Computed values

tetragonal La2NiGa10 (I4/mmm, no. 139) was studied in MACE-MPA-0 (machine-learned potential), where its volume per atom equals 20 A^3/atom.

trigonal Fe5Ge (P-3m1, no. 164) was studied in DFT (PBEsol), where its net magnetization equals 1.7 Bohr magnetons per atom.